Computed values

## BaNbF6 (C2/m)
r²SCAN results
formation energy: -3.7 eV per atom

## MgSnF4 (P-1)
r²SCAN results
formation energy: -3.1 eV per atom